{"compound": "water attack on cluster-modeled SiO2 (SiF3-OSi(OH)F2) with Si-O bond rupture in aqueous solution", "system": "in neat water with 3 additional explicit waters, associative route", "method": "r2SCAN-D4/SMD//B3LYP-D4", "remark": "this method missed its lab check", "complexation free energy at 25 °C (reactant complex minus separated reactants) [kJ mol⁻¹]": 5.5, "relative free energy ΔG of the adduct IM1 at 25 °C (separated reactants taken as zero) [kJ mol⁻¹]": -12.3, "ΔG‡(TS2, H transfer) measured from the separated reactants at 25 °C [kJ mol⁻¹]": -13.8, "free energy of intermediate 2 (an adduct) with respect to the isolated reactants at 25 °C [kJ mol⁻¹]": -16.1, "relative Gibbs energy of TS3 (Si-O scission and H transfer, 25 °C, separated reactants = 0) [kJ mol⁻¹]": 9.6, "product-complex free energy at 25 °C, referenced to the free reactants [kJ mol⁻¹]": -2.3}
{"compound": "indium gallium zinc oxide (InGaZnO4)", "space_group": "P2/m", "system": "Sb_Ga center, Ga and Zn ordered in rows, charge +1, spin 1/2, about Cs symmetry, nucleus: Sb with 5 O at 1.94 to 2.15 Å, part of the defect and with the most spin", "method": "HSE06", "remark": "this charge is never the stable one", "f-orbital spin population in the atom's PAW sphere [electrons]": 0.017}
{"compound": "a-GaZnO (Ga:Zn = 5:1)", "system": "H atom (neighbours Ga at 1.59 Å (which has 4 O); nearest O at 2.53 and 2.57 Å) at an O vacancy holding one H (charge 0; as H on metal; the missing O was bonded to 3 Ga; nearest metals Ga at 1.6 Å, Ga at 1.7 Å, Ga at 1.9 Å, Zn at 3.2 Å and Ga at 3.3 Å)", "method": "r2SCAN", "remark": "a learned potential made the glass; this form is never the stable one in HSE06", "s-channel spin population in the atom's projector augmented-wave sphere [electrons]": 0.004}
{"compound": "Al2O3 (amorphous, 7.2 surface F per nm²)", "system": "surface Al atom (bonded to F and 3 O; 1.6 Å below the adsorbate-free surface's top heavy atom) beside intact adsorbed HCl, at a coverage of 0.90/nm²", "method": "PBEsol ΔSCF on r2SCAN+rVV10 geometries", "remark": "its lab check passed, but had no case like this; one small patch, and a learned potential made the glass; the surface is metastable, as it has a lower form; its calibration, in a metal, may not carry over; a bond of the surface opens", "Al 2p3/2 binding energy (referenced to the vacuum level of the adsorbate-free surface, calibrated to one measured line) [eV]": 80.78}